Task: estimate the HISS result for V_O near the SiO2/Si0.75Ge0.25(001) interface, Si0.75Ge0.25 strained to Si (0.2 Å into the Si0.75Ge0.25 from interface 2, at a site bonded to 2 Si, Fermi level at the VBM of Si0.75Ge0.25, against O2 molecules) (remark: one site in one model; a charge may be bound only by the small cell; not checked against measurements).
Answer: defect formation energy in charge state +1 6.55 eV

Q: What does RPBE//rev-vdW-DF2 give for CH2CN(CH2)CH2 adsorbed on Si-terminated NiSi2(111) (remark: the same calculation in rev-vdW-DF2 missed its lab check)?
A: The formation energy relative to CH4(g), NH3(g) and H2(g) is 5.98 eV.

Q: What does rev-vdW-DF2 give for the cyclo-C(CCO)CCHCHCH adsorption structure on Rh(211) (remark: this method missed its lab check)?
A: The formation energy relative to H2O(g), CH4(g) and H2(g) is 7.25 eV.

Q: What does optB88-vdW//rev-vdW-DF2 give for CCHCHCHCC* on Al-terminated Al3Ti(110) (remark: the same calculation in rev-vdW-DF2 missed its lab check)?
A: The formation energy relative to CH4(g) and H2(g) is 8.00 eV.